DFT-PBEsol gives Ti-site Te (Te_{Ti}) in O4 Sn2 Ti1 in P42/mbc (substituted fraction x = 1/4) a lattice constant a of 8.518 Å, a lattice constant c of 6.138 Å, a mean distance from the doped site to its 6 nearest neighbours of 2.175 Å and a change in volume per atom of 4.743 %.
DFT (r2SCAN) gives Fe1 Ni1 Pt2 in P4/mmm a lattice constant a of 3.857 Å and a lattice constant c of 3.639 Å. Experimentally, Fe1 Ni1 Pt2 (P4/mmm) has a = 3.871, c = 3.635 Å (ferronickelplatinum).
DFT (r2SCAN) predicts that C-site B (B_{C}) in Au1 C1 Ni3 in Pm-3m (substituted fraction x = 1/7) has a lattice constant a of 3.815 Å, a mean distance from the doped site to its 6 nearest neighbours of 1.951 Å and a change in volume per atom of 0.419 %.
DFT (r2SCAN) predicts that Cr1 Ge11 Ni24 in P-62m has a lattice constant a of 6.909 Å and a lattice constant c of 10.04 Å.
DFT (r2SCAN) predicts that Au1 O1 in I41/a has a lattice constant a of 6.819 Å and a lattice constant c of 9.826 Å.
DFT (r2SCAN) predicts that Se-site I (I_{Se}) in ordered ZnS0.2Se0.8 in I-4 (substituted fraction x = 1/16) has a lattice constant a of 8.956 Å, a lattice constant c of 5.665 Å, a mean distance from the doped site to its 4 nearest neighbours of 2.809 Å and a change in volume per atom of 3.002 %.
DFT (r2SCAN) predicts that Ag1 Pd2 Sr2 in P4/mbm has a lattice constant a of 7.594 Å, a lattice constant c of 4.277 Å, a density of 6.677 g/cm³, a mean distance to the nearest neighbour of 2.903 Å and a shortest distance between two atoms of 2.759 Å.
DFT (r2SCAN) predicts that CuAl2-type Cr2B has a lattice constant a of 5.109 Å and a lattice constant c of 4.245 Å. Measurements on it find a = 5.18, c = 4.32 Å (CuAl2 type).
DFT (r2SCAN) predicts that Ta-site Pt (Pt_{Ta}) in C15 TaCo2 in Fd-3m (substituted fraction x = 1/8) has a lattice constant a of 6.739 Å, a mean distance from the doped site to its 16 nearest neighbours of 2.792 Å and a change in volume per atom of -0.717 %.
DFT (r2SCAN) predicts that Ga1 Ti2 in Cmcm has a lattice constant a of 3.031 Å, a lattice constant b of 13.97 Å and a lattice constant c of 4.562 Å.
DFT (r2SCAN) predicts that Ga-site vanadium in zinc-blende GaN (substituted fraction x = 1/16) has a lattice constant a of 4.506 Å, a mean distance from the doped site to its 4 nearest neighbours of 1.974 Å and a change in volume per atom of 0.515 %.
hybrid DFT (HSE06) gives C-site Zn (Zn_{C}) in β-CuCNS in P63mc (substituted fraction x = 1/8) a lattice constant a of 3.905 Å, a lattice constant c of 11.13 Å, a mean distance from the doped site to its nearest neighbour of 1.818 Å and a change in volume per atom of 2.391 %.
hybrid DFT (HSE06) gives Si-site Ga (Ga_{Si}) (site 1 of 2) in delta′-SrSiO3 (substituted fraction x = 1/8) a lattice constant a of 7.524 Å, a lattice constant b of 6.101 Å, a lattice constant c of 13.62 Å, a mean distance from the doped site to its 4 nearest neighbours of 1.840 Å and a change in volume per atom of 1.504 %.
DFT (r2SCAN) predicts that In-site Cd (Cd_{In}) in In3 Mg2 Ni3 in P63/mcm (substituted fraction x = 1/12) has a lattice constant a of 7.496 Å, a lattice constant c of 5.449 Å, a mean distance from the doped site to its 15 nearest neighbours of 3.077 Å and a change in volume per atom of -0.347 %.
DFT (r2SCAN) predicts that Al1 Cr1 N2 Ti4 in P-6m2 has a lattice constant a of 2.966 Å, a lattice constant c of 13.64 Å, a density of 4.768 g/cm³, a mean distance to the nearest neighbour of 2.260 Å and a shortest distance between two atoms of 2.070 Å.
DFT (r2SCAN) predicts that Ge-site Bi (Bi_{Ge}) in L12 Ni3Ge in Pm-3m (substituted fraction x = 1/8) has a lattice constant a of 3.566 Å, a mean distance from the doped site to its 12 nearest neighbours of 2.610 Å and a change in volume per atom of 2.885 %.
hybrid DFT (HSE06) gives S substituting for O (site 1 of 5) in monoclinic InVO4 in C2/m (1 in 32) a lattice constant a of 10.42 Å, a lattice constant b of 9.545 Å, a lattice constant c of 7.106 Å, a mean distance from the doped site to its nearest neighbour of 2.195 Å and a change in volume per atom of 3.420 %.
r²SCAN+D3(BJ) gives Se-site C (C_{Se}) (3-fold site) in laitakarite (Bi4Se3) (substituted fraction x = 1/12) a lattice constant a of 4.194 Å, a lattice constant c of 41.11 Å, a mean distance from the doped site to its 3 nearest neighbours of 2.285 Å and a change in volume per atom of -2.546 %.
DFT (r2SCAN) predicts that Ag1 Al1 Au2 in P4/mmm has a lattice constant a of 3.100 Å, a lattice constant c of 6.942 Å, a density of 13.16 g/cm³, a mean distance to the nearest neighbour of 2.739 Å and a shortest distance between two atoms of 2.678 Å.
DFT (r2SCAN) gives In4 Pd1 Sr1 in P21/m a lattice constant a of 4.604 Å, a lattice constant b of 7.515 Å, a lattice constant c of 8.870 Å, a density of 7.320 g/cm³, a mean distance to the nearest neighbour of 2.887 Å and a β of the conventional cell of 105.0 °.
DFT-PBEsol predicts that Hf1 Ni1 Si3 Ti1 in Amm2 has a lattice constant a of 3.573 Å, a lattice constant b of 3.718 Å, a lattice constant c of 13.17 Å, a density of 7.009 g/cm³, a mean distance to the nearest neighbour of 2.514 Å and a shortest distance between two atoms of 2.338 Å.
DFT (r2SCAN) predicts that Ti-site Hf (Hf_{Ti}) in Ga1 Sb2 Ti3 Zr3 in P-62m (16.7% Hf-doped) has a lattice constant a of 7.302 Å, a lattice constant c of 3.930 Å, a mean distance from the doped site to its 12 nearest neighbours of 3.051 Å and a change in volume per atom of 1.387 %.
DFT (r2SCAN) predicts that Mn3 Rb2 S4 in Ibam (remark: not the ground state) has a lattice constant a of 6.023 Å, a lattice constant b of 11.31 Å and a lattice constant c of 13.76 Å.
DFT (r2SCAN) gives Co1 Fe7 in R-3m a lattice constant a of 4.035 Å and a lattice constant c of 19.75 Å.
DFT (r2SCAN) predicts that Ag1 Au4 Cu2 in Pbam has a lattice constant a of 5.357 Å, a lattice constant b of 10.34 Å and a lattice constant c of 4.197 Å.
DFT (r2SCAN) predicts that Ni-site Pt (Pt_{Ni}) (site 2 of 3) in Ge1 Ni3 Pd3 Si5 in P4mm (substituted fraction x = 1/12) has a lattice constant a of 3.287 Å, a lattice constant c of 14.68 Å, a mean distance from the doped site to its 10 nearest neighbours of 2.611 Å and a change in volume per atom of 1.042 %.
DFT (r2SCAN) gives Ga substituting for Ge in MgPt7Ge2Bi2 in Fmmm (1 in 4) a lattice constant a of 5.584 Å, a lattice constant b of 5.584 Å, a lattice constant c of 30.31 Å, a mean distance from the doped site to its 5 nearest neighbours of 2.514 Å and a change in volume per atom of 0.027 %.
DFT (r2SCAN) predicts that YZnRhGe2 in I-4m2 has a lattice constant a of 4.024 Å and a lattice constant c of 10.81 Å.
hybrid DFT (HSE06) predicts that Bi-site Cr (Cr_{Bi}) in Al4 Bi2 O9 in Pbam (substituted fraction x = 1/4) has a lattice constant a of 7.730 Å, a lattice constant b of 8.000 Å, a lattice constant c of 5.715 Å, a mean distance from the doped site to its 4 nearest neighbours of 1.911 Å and a change in volume per atom of -1.304 %.
DFT (r2SCAN) gives Co substituting for Au in LaAuO3 in P21/m (1 in 6) a lattice constant a of 3.970 Å, a lattice constant b of 6.567 Å, a lattice constant c of 6.167 Å, a mean distance from the doped site to its 4 nearest neighbours of 1.842 Å and a change in volume per atom of -1.323 %.
hybrid DFT (HSE06) predicts that Ag2 O2 Pd1 in C2/m has a lattice constant a of 10.02 Å, a lattice constant b of 2.988 Å, a lattice constant c of 5.154 Å, a density of 8.553 g/cm³, a mean distance to the nearest neighbour of 2.113 Å and a β of the conventional cell of 116.9 °.
DFT (r2SCAN) predicts that Au1 In1 Sc1 in P63/mmc has a lattice constant a of 4.812 Å, a lattice constant c of 6.035 Å, a density of 9.789 g/cm³, a mean distance to the nearest neighbour of 2.858 Å and a shortest distance between two atoms of 2.778 Å.